OsBiSe in P21/c, (010) surface, 16.0-Å-thick slab by OFR2 -> ionisation energy 4.46 eV
ordered K0.5Na0.5C in Pnma, (010) surface, 8.2-Å-thick slab by GGA-PBEsol -> ionisation energy 4.65 eV
In3Ga2P4Sb in Cm, (010) surface, 4.1-Å-thick slab by r2SCAN+D3(BJ)-ATM -> ionisation energy 5.54 eV
ordered WS1.5Se0.5 in Pc, isolated sheet, thickness 1 layer by revTPSS (remark: doubtful) -> ionisation energy 5.39 eV
AgCl in R3m, (11-20) surface, 8.4 Å film by HISS -> ionisation energy 8.05 eV [measured: AgCl (Fm-3m): ionisation energy = 6 eV (photoemission threshold)]
Sb2SSeI2 in Pm, isolated sheet, 2-layer slab by TASK (remark: doubtful) -> ionisation energy 5.81 eV
Cs2CaI4 in I4/mmm, (100) surface, 12.1-Å-thick slab by HISS -> ionisation energy 6.51 eV
nickel metavanadate in Amm2, (010) surface, 10.7-Å-thick slab by GGA-PBEsol -> ionisation energy 7.02 eV
K5H4F in Immm, (100) surface, 7.8-Å-thick slab by LDA -> ionisation energy 3.66 eV
MgSbSe2I in C2/m, (010) surface, 8.1-Å-thick slab by EV93 -> ionisation energy 5.36 eV
BaSr2O3 in Immm, (100) surface, 9.2 Å film by HISS -> ionisation energy 3.99 eV
ordered Cd0.5Zn0.5Se in R3m, (11-20) surface, 10.3-Å-thick slab by SOGGA -> ionisation energy 5.60 eV
Ra2TlTaO6 in Fm-3m, (110) surface, 6.0-Å-thick slab by GGA-PBEsol -> ionisation energy 5.48 eV
ThAsS in P4/nmm, (100) surface, 7.9 Å film by r2SCAN+SOC -> ionisation energy 4.55 eV
PbSnSTe in P21/m, (010) surface, 8.6-Å-thick slab by r²SCAN -> ionisation energy 4.70 eV
HgZn4SeTe4 in Cm, (010) surface, 8.6-Å-thick slab by HSE -> ionisation energy 5.78 eV